DFT results

reaction Rh(acac)(CO)2* + H* → Rh(CO)2* + Hacac* on Rh(100), Hacac: acetylacetone (enol), acac: acetylacetonate | RPBE//rev-vdW-DF2 (remark: DFT didn't follow the whole path) | energy barrier measured from the isolated adsorbed reactants 1.46 eV